Simulation summary

Formula & Symmetry & Functional & Volume [Å³/atom] \\
\hline
SnZnLa & #186 & DFT-r2SCAN & 26.4 \\
SrNi2As2 & I4/mmm & DFT-r2SCAN & 18.2 \\